First-principles data

PtAs (P-3m1), Cu substituting for Pt, 1 in 18; TM (remark: doubtful: it includes the strain energy of another functional's geometry); substitution energy: 1.0 eV